First-principles data

1. Y4Fe13B4 (space group Cmmm): GGA-PBE formation enthalpy -0.01 eV atom⁻¹
2. Fe4PtNi3 (space group C2/m), +2% biaxial strain in the (001) plane: EAM (force field) strain energy Es 8.349 meV per atom, half-trace of the in-plane stress tensor (compression negative) 5.475 GPa
3. zinc monoxide, -1% uniaxial strain along [0001]: Tersoff (force field) strain energy Es 0.543 meV per atom, uniaxial normal stress (compression negative) -1.468 GPa
4. MnZrO3 (space group R-3): HSE03 computed minimum direct band gap 4.330 eV, maximum site-projected spin moment 4.561 μB